Simulation summary

PBE gives titanium tungsten oxide (TiWO₅) (I4mm, tetragonal) (remark: doubtful) an average electron effective mass of 0.39 mₑ.

PBEsol gives TlGaTeSe (Amm2, orthorhombic) an average electron effective mass of 0.42 mₑ.

PBE+D3(BJ) gives W4S3Se5 (P3m1) (-2% biaxial strain in the (0001) plane) an average electron effective mass of 0.44 mₑ.

PBE+D3(BJ) gives Sb₂SSeI₂ (P2₁/m, monoclinic) (remark: doubtful) an average electron effective mass of 0.31 mₑ.

r2SCAN gives titanium lead oxide (TiPb₂O₆) (C222, orthorhombic) (remark: doubtful) an average electron effective mass of 1.78 mₑ.

PBE gives an ultrathin sheet of MoSTe (+2% uniaxial strain along the shortest lattice vector, other dimensions fixed) an average electron effective mass of 0.64 mₑ.

r2SCAN+rVV10 predicts that HfSn₂SiO₈ (Cmm2, orthorhombic) (uniaxial ε_[010] = -2.25%, ε_⊥ = 0) has an average electron effective mass of 0.34 mₑ.

PBE predicts that Ba3TiO5 (I4/mcm) (-0.5% biaxial strain in the (110) plane) (remark: doubtful) has an average electron effective mass of 1.50 mₑ.

rev-vdW-DF2 predicts that SnGe3Se2S2 (Pm) (-1.5% biaxial strain in the (001) plane) has an average electron effective mass of 0.22 mₑ.

PBE gives MnO2 (P42nm) (+1% uniaxial strain along [110]) an average electron effective mass of 1.37 mₑ.

r2SCAN gives indium gallium aluminum phosphide (In₂Ga₂AlP₅) (C222, orthorhombic) (remark: doubtful) an average electron effective mass of 0.19 mₑ.

PBE gives strontium hafnium tantalum oxide (SrHfTa₂O₈) (Cm, monoclinic) an average electron effective mass of 1.05 mₑ.

WC predicts that calcium titanium tin oxide (Ca₂TiSnO₆) (Pmm2, orthorhombic) has an average electron effective mass of 0.64 mₑ.

PBEsol+D3(BJ) gives Cs2HgCl4 (P21) (+1.6% biaxial strain in the (010) plane, other dimensions held) (remark: doubtful: it relaxed to a cell whose proportions differ from the given one's by over 8%) an average electron effective mass of 0.54 mₑ.

r2SCAN+D3(BJ) gives MgH4ZnO4 (P2/m) an average electron effective mass of 0.39 mₑ.

PBEsol gives rubidium lithium tantalum oxide (RbLiTa₂O₆) (R32, rhombohedral) (at 10 GPa) an average electron effective mass of 0.47 mₑ.

PBEsol predicts that KLaSnTiO6 (F-43m) has an average electron effective mass of 2.84 mₑ.

AM05 gives TiSi2O6 (C222) (remark: doubtful) an average electron effective mass of 3.32 mₑ.

As measured, unstrained AlAs (zinc blende, F-43m) has an electron mass of 0.71 m_e (density-of-states). PBE+D3(BJ) gives zinc-blende AlAs (F4̄3m, cubic) ([001] axis strained uniaxially by -1.2%) an average electron effective mass of 0.43 mₑ.

PBE+D3(BJ) predicts that Al8Te2Se5S (Pm) (remark: doubtful) has an average electron effective mass of 0.47 mₑ.

PBEsol predicts that Si₃GeO₈ (Pmmm, orthorhombic) has an average electron effective mass of 0.42 mₑ.

r2SCAN predicts that cesium palladium iodide (Cs₂PdI₆) (I4/mmm, tetragonal) has an average electron effective mass of 0.14 mₑ.

PBE gives indium gallium aluminum oxide (In₂GaAlO₆) (Cm, monoclinic) (uniaxial ε_[010] = +1.6%, ε_⊥ = 0) an average electron effective mass of 0.22 mₑ.

PBE predicts that Na₂NbSbO₆ (R3̄, rhombohedral) has an average electron effective mass of 0.47 mₑ.

PBEsol predicts that indium gallium phosphide (In₂GaP₃) (P3m1, trigonal) ([0001] axis strained uniaxially by +0.75%) has an average electron effective mass of 0.06 mₑ.

PBEsol predicts that indium gallium aluminum phosphide (InGaAl₂P₄) (R3m, rhombohedral) ([0001] axis strained uniaxially by -1.5%) (remark: doubtful) has an average electron effective mass of 0.16 mₑ.

revPBE gives thallium tantalum selenide (Tl₃TaSe₄) (I4̄3m, cubic) an average electron effective mass of 0.94 mₑ.

PBEsol gives magnesium scandium gallium oxide (MgScGaO₄) (R3m, rhombohedral) ((0001)-plane biaxial strain: -1.5%) an average electron effective mass of 0.41 mₑ.

r2SCAN predicts that lithium niobite (LiNbO₂) (at 4.5 GPa) has an average electron effective mass of 1.62 mₑ.

LDA predicts that SeCl₄ (P2₁2₁2₁, orthorhombic) has an average electron effective mass of 0.75 mₑ.

r2SCAN gives cadmium zinc oxide (CdZn₃O₄) (Pm, monoclinic) an average electron effective mass of 0.14 mₑ.

SCAN predicts that cubic perovskite RbPbBr₃ (at 2 GPa) has an average electron effective mass of 0.18 mₑ.